DFT results

Within r2SCAN+rVV10, As9 Bi7 O23 (P1, no. 1) is found to have a density ρ of 6.97 g/cm^3 and an atomization energy per atom of 4.17 eV per atom.
A (001) slab of FeB-type HfSi (Pnma, no. 62) was studied in r2SCAN, where its work function Φ equals 3.74 eV.
Ag4 Al4 O18 Pd1 Si4 Sr1 (I4$_1$/amd, no. 141) was studied in r2SCAN, where its bulk elastic modulus equals 48 GPa.
Ge3 O16 Zr5 (P-4, no. 81) was studied in PBEsol, where its density ρ equals 6.05 g/cm^3 and its decomposition energy ΔE$_d$ (compound minus competing phases) equals 14 meV/atom.
ScHfFeCoSi2 (Pmn21) was studied in r2SCAN, where its shear modulus equals 92 GPa and its Young's modulus (Y) equals 227 GPa.
Al1 Bi1 O3 (Pmc2$_1$, no. 26) was studied in HSE06, where its theoretical energy gap equals 3.60 eV.
N11 Y9 (P4/mmm, no. 123) was studied in r2SCAN, where its bulk elastic modulus equals 113 GPa.
Hf18 N22 Si11 (P-62m, no. 189) was studied in r2SCAN, where its density ρ equals 9.66 g/cm^3, its decomposition energy ΔE$_d$ (compound minus competing phases) equals 144 meV/atom, its atomization energy per atom equals 6.71 eV per atom and its DOS(E$_F$) equals 0.27 per eV per atom.
Within r2SCAN+rVV10, Al1 Bi2 In1 (I-42d, no. 122) is found to have a bulk elastic modulus of 42 GPa.
Mn1 Nd3 Si5 (P-62m, no. 189) was studied in r2SCAN, where its bulk elastic modulus equals 93 GPa.
Within r2SCAN+rVV10, a (0001) slab of Nb2 Se4 Tl3 (R-3m, no. 166) is found to have a work function Φ of 3.52 eV.
B5 C27 Li1 N4 (Pmm2, no. 25) was studied in r2SCAN, where its magnetic moment equals 0.00 Bohr magnetons per atom.
Ac1 Cu4 La1 (C2/m, no. 12) was studied in r2SCAN, where its E$_f$ equals -0.18 eV per atom.
Within r2SCAN, PdSi (I4/mmm) is found to have an E$_f$ of -0.20 eV per atom. When PdSi (Pnma) is measured, the formation enthalpy is -54 kJ/mol.
LuZn8Co15S32 (R-3m) was studied in r2SCAN, where its density ρ equals 4.81 g/cm^3, its decomposition energy ΔE$_d$ (compound minus competing phases) equals 30 meV/atom and its atomization energy per atom equals 3.94 eV per atom.
The (10-10) surface of OsCl3 (P63/mcm) (slab: large) was studied in r2SCAN, where its hydrogen adsorption energy calculated with the r²SCAN functional equals 0.66 eV, its adsorption energy of CO calculated with the r²SCAN functional equals -0.80 eV and its ΔE(H*) − ΔE(CO*) computed with r2SCAN equals 1.46 eV.
Within HSE06, Ba2WP3 (C2/m) is found to have a theoretical energy gap of 0.49 eV.
Ni2GeSb (P-6m2) was studied in r2SCAN, where its density ρ equals 8.38 g/cm^3, its decomposition energy ΔE$_d$ (compound minus competing phases) equals 37 meV/atom, its atomization energy per atom equals 4.16 eV per atom and its DOS(E$_F$) equals 0.54 per eV per atom.
Within r2SCAN+D4, C1 Lu2 Y1 (P3m1, no. 156) is found to have an E$_f$ of -0.35 eV per atom.
Within a learned potential (on structures that it relaxed and DFT didn't), Li3 Mg1 O5 Ta1 (P-1, no. 2) (ion: O, by: vacancy, directions: 1) is found to have a diffusion barrier of oxygen vacancies along the easiest route, computed with a machine-learning force field (MLFF) of 2.28 eV.
F2 La2 P1 (P-3m1, no. 164) was studied in r2SCAN, where its magnetic moment equals 0.00 Bohr magnetons per atom.
Within r2SCAN+rVV10, a neutral Te vacancy in Sr9In2As6Te3 (Aem2) is found to have a total magnetic moment change ΔM upon vacancy formation of 0.90 Bohr magnetons.
C1 Fe1 O6 Se1 Tl1 (R-3, no. 148) was studied in r2SCAN+U+rVV10, where its bulk elastic modulus equals 51 GPa.
K2NiF4-type Ca2GeO4 (I4/mmm) was studied in derived from r2SCAN+rVV10, and from the RPA on the lowest face (on RPBE's orbitals, with r2SCAN+rVV10's relaxation), where its K$_{Ic}$ (Griffith, RPA) equals 0.71 MPa √m.
A (11-20) slab of Ag1 C32 Co8 Li7 O32 (R3m, no. 160) (spin-restricted) was studied in r2SCAN, where its specific surface energy equals 0.16 J/m2.
Within r2SCAN+rVV10, Pb7LaGdTh7Cl48 (P1) is found to have a bulk elastic modulus of 20 GPa.
Within HSE06, O8 Pb3 Zr1 (C2/c, no. 15) is found to have a theoretical energy gap of 1.78 eV.
Within r2SCAN, Cu6 H2 Ni1 Os6 Ru3 Zn2 (P3m1, no. 156) is found to have a density ρ of 13.98 g/cm^3, a decomposition energy ΔE$_d$ (compound minus competing phases) of 67 meV/atom, an atomization energy per atom of 5.14 eV per atom and a DOS(E$_F$) of 0.44 per eV per atom.
Sr3Ca3CuNi4O15 (P1) was studied in r2SCAN, where its shear modulus equals 46 GPa and its Young's modulus (Y) equals 118 GPa.
A (10-1) slab of Ag2 Li4 Mg2 Na3 Sr1 Te8 (Pm, no. 6) was studied in r2SCAN, where its specific surface energy equals 0.31 J/m2.
Al2 Ga1 P3 (Cmc2$_1$, no. 36) was studied in r2SCAN, where its density ρ equals 2.93 g/cm^3, its decomposition energy ΔE$_d$ (compound minus competing phases) equals 10 meV/atom and its atomization energy per atom equals 4.03 eV per atom.
Cd24 Mg5 Se30 Sn1 (P1, no. 1) was studied in HSEsol, where its E$_f$ equals -0.81 eV per atom.